DFT results

At the r²SCAN level, the (10-10) C14 Laves phase TiCr<sub>2</sub> surface (top layer Ti<sub>2</sub>Cr, then 2 Cr) shows an E<sub>vac</sub> − E<sub>F</sub> of 3.98 eV.
At the r²SCAN level, the (010) Cu2 O5 Sr2 surface (No. 55) (top layer O, then Sr) shows an E<sub>vac</sub> − E<sub>F</sub> of 5.71 eV.
At the r²SCAN level, the (100) surface of Co4N (Pm-3m) (ending in 2 Co over Co2N) shows an E<sub>vac</sub> − E<sub>F</sub> of 4.71 eV.
At the r²SCAN level, the (100) Sm1 Zn1 surface (No. 221) (top layer Zn, then Sm) shows an E<sub>vac</sub> − E<sub>F</sub> of 4.18 eV.
According to r²SCAN, the (001) Ga1 Ti4 Zn3 surface (No. 47) (top layer TiZn, then TiZn and TiZn) has an E<sub>vac</sub> − E<sub>F</sub> of 3.98 eV.
At the r²SCAN level, the (210) surface of NbCoSi (Pnma) (ending in Si over Nb) shows an E<sub>vac</sub> − E<sub>F</sub> of 4.63 eV.
At the r²SCAN level, the (100) Ir3 Ni1 O6 surface (No. 10) (top layer O, then O and NiIr) shows an E<sub>vac</sub> − E<sub>F</sub> of 6.75 eV.
According to r²SCAN, the (110) Co1 Mn2 Sn3 surface (No. 65) (top layer half a layer of MnSn, then Sn) has an E<sub>vac</sub> − E<sub>F</sub> of 4.33 eV.
According to r²SCAN, the ErCu4Al8 (110) surface (I4/mmm, tetragonal) (ErCu2-terminated, with 2 Al beneath) has an E<sub>vac</sub> − E<sub>F</sub> of 3.49 eV.
At the r²SCAN level, the (001) surface of La2Ni5C3 (P4/mbm) (ending in half a plane of La2Ni over Ni4C3) shows an E<sub>vac</sub> − E<sub>F</sub> of 2.15 eV.
At the r²SCAN level, the (10-10) Fe5 Th1 surface (No. 191) (top layer Fe, then 2 Fe) shows an E<sub>vac</sub> − E<sub>F</sub> of 4.07 eV.
At the r²SCAN level, the (111) Ga1 Hf1 Ir1 Ru1 surface (No. 216) (top layer half a layer of Ru, then Ga) shows an E<sub>vac</sub> − E<sub>F</sub> of 4.68 eV.